With r²SCAN, we obtain for neutral V_Th in cotunnite-type ThO₂ (24-atom cell) an average displacement of first-nearest-neighbor atoms away from the defect site of 0.181 Å and a maximum host-atom displacement of 0.480 Å.